DFT results

trigonal MoSi5Sn6 in P3m1, trigonal by r2SCAN (remark: doubtful: two programs disagree under PBEsol) → magnetization M 0.2 μB per atom
tetragonal Mg2YZn3 intermetallic in P4/mmm, tetragonal by PBEsol → atomic volume 19 Å³ per atom
tetragonal B2CSe in I-42d, tetragonal by PBEsol → calculated bandgap 0.6 eV
tetragonal cesium silver carbide (CsAgC2) in P4/mmm, tetragonal by SevenNet-l3i5 (machine-learned potential) → enthalpy of formation 0.3 eV/atom
monoclinic Cu3AsTe2Se2 in C2, monoclinic, +3% uniaxial strain parallel to [001] by r2SCAN (remark: without LO-TO splitting) → highest phonon wavenumber at q = 0 (without LO–TO splitting) 205 cm^-1
trigonal TaWSe2Te2 in P3m1, trigonal by r2SCAN+rVV10 → atomic volume 24 Å³ per atom
rhombohedral Mg3Zn2S3Se2 in R3m, rhombohedral by CAM-B3LYP → calculated bandgap 5.8 eV
monoclinic VSnSSe3 in Cm, monoclinic by HSE06+D3(BJ) → calculated bandgap 0.0 eV
1T-HfSe2 in P-3m1 by HSE06+D3(BJ) → calculated bandgap 1.2 eV [experiment: band gap 1.13 eV (n-type)]
monoclinic lead magnesium zinc selenide (PbMg3Zn2Se6) in Cm, monoclinic by HSE06 → hole effective mass (harmonic mean over directions) 1.116 m₀
rhombohedral TaSe2H in R3m, rhombohedral by r2SCAN+D3(BJ) → average electron effective mass 0.57 m₀
hexagonal lanthanum aluminum germanide (La3Al4Ge2) in P-62m, hexagonal by r2SCAN (remark: doubtful) → phonon-induced electrical resistivity parallel to the basal plane at 300 K 108.3 μΩ·cm, phonon contribution to the c-axis resistivity at 300 K 27.89 μΩ·cm, electron-phonon coupling parameter 0.232, electron mean free path at 300 K 8.862 nm
CrCuTe4 in P2/m, on the lattice of CrAuTe4 by r2SCAN (remark: without LO-TO splitting) → highest phonon wavenumber at q = 0 (without LO–TO splitting) 221 cm^-1
orthorhombic strontium zinc oxide (SrZnO2) in Pnma, orthorhombic by HSE06 → longest Zn bond length in the first coordination shell 2.037 angstrom
cubic vanadium indium antimonide (V6InSb) in Pm-3, cubic by PET-OMat-S (machine-learned potential) (remark: without LO-TO splitting) → highest phonon wavenumber at q = 0 (without LO–TO splitting) 247 cm^-1
VWRuC in P-6m2 by PBEsol → resistivity ρ at 300 K 31 μΩ·cm